{"compound": "α-cristobalite SiO2", "space_group": "P41212", "experiment": "SiO2 (amorphous, fused silica): band gap = 8.9 eV", "method": "DSH", "calculated maximum gap around the Fermi energy [eV]": 10.72, "calculated highest occupied to lowest unoccupied eigenvalue gap [eV]": 10.72}
{"compound": "Co2CsSe2", "space_group": "I4/mmm, No. 139", "system": "Co-site Zn, x_Zn = 10%", "method": "vdW-DF", "DOS near EF (about ±0.4 eV) [states/eV per atom]": 0.781, "DOS spin polarization near EF [%]": -52.36, "net spin magnetic moment per cell [Bohr magnetons]": 20.6, "largest atomic spin magnetic moment [Bohr magnetons]": 1.983}
{"compound": "AuHf3Sb2Zr3 (10-10)", "space_group": "P-62m, No. 189", "system": "13.3 Å thick film", "method": "HSE06", "calculated band gap Eg [eV]": 0.00}
{"compound": "AsIn4Sb3", "space_group": "P-1, No. 2", "system": "As-site P, on 1 of 4 sublattice sites", "method": "HSE06", "substitutional energy [eV]": 0.19}
{"compound": "TaGe2", "space_group": "P3212", "system": "Co substituting for Ge, 1 in 18", "method": "r2SCAN", "substitutional energy [eV]": 0.50}
{"compound": "As5Ga2In4Sb", "space_group": "P2, No. 3", "system": "In-site Zn, on 1 of 8 sublattice sites", "method": "HSE06", "remark": "doubtful: it includes the strain energy of another functional's geometry", "substitutional energy [eV]": 0.69}
{"compound": "In2Po5", "space_group": "C2/m, No. 12", "system": "two-dimensional (2D) nanosheet, thickness 1 layer", "method": "HSE06+D3", "cleavage energy Ecl [J m⁻²]": 0.25}
{"compound": "Au2Co2Cu4Ru", "space_group": "Immm, No. 71", "method": "r2SCAN", "remark": "doubtful", "DOS near EF (about ±0.4 eV) [states/eV per atom]": 0.622}
{"compound": "cadmium metastannate", "space_group": "Pnma, No. 62", "system": "Sn-site Si, on 1 of 8 sublattice sites", "method": "r2SCAN", "lattice parameter a [angstrom]": 5.542, "unit-cell parameter b [angstrom]": 7.820, "c lattice constant [angstrom]": 5.426, "⟨dNN⟩ (dopant site, 6-fold coordination) [angstrom]": 1.858, "relative change in volume per atom [%]": -2.974}
{"compound": "LaPtAl", "space_group": "Pnma", "system": "Zn substituting for Pt, 1 in 8", "method": "PBEsol", "substitutional energy [eV]": 2.14}
{"compound": "A15 GeV3", "system": "vanadium-site In, on 1 of 24 sublattice sites", "method": "r2SCAN", "DOS near EF (about ±0.4 eV) [states/eV per atom]": 0.914}
{"compound": "CdPb3Te4", "space_group": "Cmmm, No. 65", "system": "Pb-site Tl (site 2 of 2), on 1 of 12 sublattice sites", "method": "PBEsol", "lattice parameter a [angstrom]": 8.958, "unit-cell parameter b [angstrom]": 12.69, "c lattice constant [angstrom]": 4.460, "⟨dNN⟩ (dopant site, 6-fold coordination) [angstrom]": 3.330, "relative change in volume per atom [%]": -0.095}
{"compound": "CaP4Sr2 (010)", "space_group": "Fdd2, No. 43", "system": "4.3 Å thick film", "method": "HSE06", "calculated Eg (direct) [eV]": 2.073}
{"compound": "Hf2Co3Ge", "space_group": "P63/mmc", "method": "PBEsol", "DOS near EF (about ±0.4 eV) [states/eV per atom]": 0.896, "Voigt–Reuss–Hill shear modulus [GPa]": 88.76, "Young's modulus E in the Hill approximation [GPa]": 232.4, "c11 [GPa]": 367.7, "c12 [GPa]": 100.2, "c13 [GPa]": 133.4}
{"compound": "GeSc2", "space_group": "P4/nmm, No. 129", "method": "MACE-MPA-0 (machine-learned potential)", "ΔHf [eV per atom]": -0.67}
{"compound": "CaN6Y3Zr2 (100)", "space_group": "C2/m, No. 12", "system": "14.2 Å thick film", "method": "PBEsol", "E_surf [J m⁻²]": 1.31}
{"compound": "Br6CaIn2Pb", "space_group": "R3, No. 146", "method": "r2SCAN", "ΔHf [eV per atom]": -1.40}
{"compound": "GeSi5W3", "system": "film with its surfaces parallel to the (110) planes, about 9 Å thick, with tin in place of the outermost germanium", "method": "HSE06", "calculated band gap Eg [eV]": 0.00}
{"compound": "CoErIn5", "space_group": "P4/mmm, No. 123", "method": "PBEsol", "DOS spin polarization near EF [%]": -66.25, "largest atomic spin magnetic moment [Bohr magnetons]": 2.457}
{"compound": "Al5CuRh6", "space_group": "Cmmm, No. 65", "method": "r2SCAN", "lattice parameter a [angstrom]": 4.197, "unit-cell parameter b [angstrom]": 12.60, "c lattice constant [angstrom]": 5.942, "crystal density [g/cm3]": 8.626, "average nearest-neighbor distance [angstrom]": 2.552, "shortest interatomic contact [angstrom]": 2.547}
{"compound": "AlY3 (311)", "space_group": "Pm-3m, No. 221", "system": "8.5 Å thick film", "method": "HSE06", "remark": "doubtful: it includes the strain energy of another functional's geometry", "E_surf [J m⁻²]": 1.12}
{"compound": "Fe9Ni2Pt", "space_group": "P4/mmm, No. 123", "system": "Fe-site Ag (next to 8 Fe), on 1 of 18 sublattice sites", "method": "SOGGA", "DOS near EF (about ±0.4 eV) [states/eV per atom]": 1.231, "DOS spin polarization near EF [%]": -28.16, "largest atomic spin magnetic moment [Bohr magnetons]": 2.599}
{"compound": "SnTe5", "space_group": "P2/m", "system": "(100) surface, 16.4 Å film", "method": "r2SCAN+D3(BJ)-ATM", "DOS near EF (about ±0.2 eV) [states/eV per atom]": 0.666}
{"compound": "F3FrK2", "space_group": "P-3m1, No. 164", "method": "PBEsol0", "calculated maximum gap around the Fermi energy [eV]": 7.840, "calculated highest occupied to lowest unoccupied eigenvalue gap [eV]": 7.840}